Computed values

tetragonal Ag$_4$CeIn$_2$Y (P4/mmm) / PBEsol (remark: doubtful) / N(E) within ~0.2 eV of E$_F$: 1.150 states/eV per atom / largest local magnetic moment (spin contribution): 0.669 Bohr magnetons
Ti3V2Hf3 (Immm) / r²SCAN / N(E) within ~0.2 eV of E$_F$: 1.828 states/eV per atom
hexagonal nickel nitride, +1% [1-100] uniaxial strain, lateral dimensions fixed / HSE06 / N(E) within ~0.2 eV of E$_F$: 0.332 states/eV per atom
orthorhombic Ba$_3$Ge$_2$Si$_2$ (Immm), +2.25% equibiaxial strain in (001) / r²SCAN / N(E) within ~0.2 eV of E$_F$: 0.518 states/eV per atom / average in-plane stress (σ$_{xx}$ + σ$_{yy}$)/2 (tensile > 0): 1.942 GPa
trigonal S$_2$Se$_4$TiW$_2$ (P3m1), [11-20] axis strained uniaxially by -1.2% / rev-vdW-DF2 / N(E) within ~0.2 eV of E$_F$: 0.279 states/eV per atom / E(ε) − E(0): 1.576 meV/atom / axial stress under uniaxial loading (tensile positive): -2.011 GPa
orthorhombic AlCoCuNi (Pmmm) / r²SCAN / N(E) within ~0.2 eV of E$_F$: 0.655 states/eV per atom / avg. Fermi velocity v$_F$: 2.674 10⁵ m/s / spin polarization ratio near the Fermi energy: -56.76 % / Hill-averaged shear modulus G$_H$: 72.06 GPa / aggregate Young's modulus Y (VRH): 189.1 GPa / largest local magnetic moment (spin contribution): 1.200 Bohr magnetons
SrPdNiAl5 (Imm2) / r²SCAN / N(E) within ~0.2 eV of E$_F$: 0.308 states/eV per atom / Hill-averaged shear modulus G$_H$: 53.32 GPa / aggregate Young's modulus Y (VRH): 131.6 GPa / Poisson's ratio from the Hill-averaged bulk and shear moduli: 0.234 / isotropic aggregate V$_P$: 5.888 km s⁻¹ / aggregate shear-wave velocity V$_S$: 3.468 km s⁻¹
Ca2HfMoO6 (Fm-3m) / LDA / N(E) within ~0.2 eV of E$_F$: 0.379 states/eV per atom
orthorhombic AlNb$_4$ (Fmmm), [001] axis strained uniaxially by -0.75% / r²SCAN / N(E) within ~0.2 eV of E$_F$: 0.922 states/eV per atom / E(ε) − E(0): 0.706 meV/atom / axial stress under uniaxial loading (tensile positive): -1.298 GPa
monoclinic AuIn$_4$Pd$_2$ (C2/m) / HSE06 / N(E) within ~0.2 eV of E$_F$: 0.344 states/eV per atom
rhombohedral Sn$_2$Te$_3$ (R-3m), +3.6% equibiaxial strain in (0001) / r2SCAN+rVV10 / N(E) within ~0.2 eV of E$_F$: 0.466 states/eV per atom / average in-plane stress (σ$_{xx}$ + σ$_{yy}$)/2 (tensile > 0): 1.522 GPa
NbGe2O6 (P-31m) / TPSS (remark: doubtful: a missing or small moment may come from starting with too little spin, or none) / N(E) within ~0.2 eV of E$_F$: 0.365 states/eV per atom
tetragonal CrIr$_6$Mo (P4/mmm), -4.5% [100] uniaxial strain, lateral dimensions fixed / r²SCAN / N(E) within ~0.2 eV of E$_F$: 0.572 states/eV per atom / spin polarization ratio near the Fermi energy: 44.20 % / largest local magnetic moment (spin contribution): 2.681 Bohr magnetons
triclinic Ag$_5$AlPd (P1), at 8 gigapascals / r²SCAN / N(E) within ~0.2 eV of E$_F$: 0.282 states/eV per atom
trigonal Br$_6$Cs$_2$Ta (P-3m1) / PBEsol / N(E) within ~0.2 eV of E$_F$: 1.001 states/eV per atom
delta′-niobium nitride (P6$_3$/mmc), 1.5 GPa, relaxed from the NiAs prototype / r²SCAN / N(E) within ~0.2 eV of E$_F$: 0.283 states/eV per atom / avg. Fermi velocity v$_F$: 4.761 10⁵ m/s / H − H(P63/mmc): -37.14 meV/atom
hexagonal Ba$_2$CuPtSb$_2$ (P-6m2), (0001)-plane biaxial strain: +3%, cell clamped out of plane / TASK / N(E) within ~0.2 eV of E$_F$: 0.438 states/eV per atom
orthorhombic CuN$_3$Pr$_2$ (Immm) / PBEsol+U / N(E) within ~0.2 eV of E$_F$: 0.419 states/eV per atom / spin polarization ratio near the Fermi energy: 51.09 % / largest local magnetic moment (spin contribution): 1.807 Bohr magnetons
tetragonal Al$_3$Cr (I4/mmm), +2% [001] uniaxial strain, lateral dimensions fixed / r²SCAN (remark: not the ground state) / N(E) within ~0.2 eV of E$_F$: 0.313 states/eV per atom / spin polarization ratio near the Fermi energy: -14.79 % / largest local magnetic moment (spin contribution): 2.884 Bohr magnetons / local orbital moment on the most magnetic species: -0.005 Bohr magnetons / E(ε) − E(0): 3.861 meV/atom / axial stress under uniaxial loading (tensile positive): 4.061 GPa
tetragonal cobalt distannide (I4/mcm), +1.6% equibiaxial strain in (100) / WC / N(E) within ~0.2 eV of E$_F$: 0.543 states/eV per atom
tetragonal Al$_4$GeNi$_5$ (P4/mmm) / PBEsol / N(E) within ~0.2 eV of E$_F$: 0.399 states/eV per atom
tetragonal Au$_2$CuIn (I4/mmm) / HSE06 / N(E) within ~0.2 eV of E$_F$: 0.225 states/eV per atom / avg. Fermi velocity v$_F$: 16.02 10⁵ m/s
cubic Pd$_7$Ta (Fm-3m) / HSE06 / N(E) within ~0.2 eV of E$_F$: 0.323 states/eV per atom
TiZr2Cu (P4mm), on the lattice of TiMo2Cu / LAK / N(E) within ~0.2 eV of E$_F$: 1.220 states/eV per atom / avg. Fermi velocity v$_F$: 3.206 10⁵ m/s